Simulation summary

Calculations on CrPd3 (Pm-3m) with r2SCAN meta-GGA yield a density of states within about 0.4 eV of the Fermi level of 1.231 states/eV per atom, a spin polarisation near the Fermi level of 45.25 %, a largest spin moment on one atom of 3.441 μB and an orbital moment of the most magnetic element of 0.035 μB.